DFT results

Calculations on trigonal Hf<sub>2</sub>SnO<sub>6</sub> (space group P-3m1) with GW (G₀W₀@PBE) yield a calculated band gap of 3.89 eV.
Calculations on S4VW (space group #187) (-3% biaxial strain in the (0001) plane) with PBE+D3(BJ) yield a calculated band gap of 0.00 eV.
With PBE+D3(BJ), we obtain for trigonal VSnTe<sub>4</sub> (space group P3m1) (magnetic moments reversed on every other (0001) plane) a calculated band gap of 0.00 eV.
With PBEsol+D3, we obtain for a 2D slab of Sb<sub>2</sub>Se<sub>3</sub> (+1% equibiaxial in-plane strain) a calculated band gap of 0.70 eV.
Calculations on rhombohedral La<sub>3</sub>LuO<sub>6</sub> (space group R-3) with WC yield a calculated band gap of 3.79 eV.
Calculations on monoclinic Pt<sub>2</sub>Ni<sub>2</sub>GeSi<sub>3</sub> (space group Pm) with optB88-vdW yield a calculated band gap of 0.00 eV.
With DFT (LDA), we obtain for trigonal WNbS<sub>2</sub>Se<sub>2</sub> (space group P3m1) (+2.4% biaxial strain parallel to (0001)) a calculated band gap of 0.00 eV.
With HSE06@PBE, we obtain for cubic ordered AlP<sub>0.25</sub>As<sub>0.75</sub> (space group P-43m) (-2% [001] uniaxial strain) a calculated band gap of 1.85 eV.